Calculated properties

Formula  Symmetry  Case  Functional  Result
Cu10AlIn  P-62m  +2% biaxial strain in the (0001) plane  r2SCAN  volume per atom 13 Å^3/atom
Ga6N4PAs  P3m1  -  r2SCAN  bulk modulus B0 130 GPa
MgCdCo2Ni2In2  No. 115  at 4 GPa  HSE06  magnetization M 0.4 μ_B/atom
GeSi2O6  No. 21  +0.8% isotropic strain within the (001) plane  PBEsol  strain energy 0.581 meV/atom; average in-plane stress (tensile positive) 0.876 GPa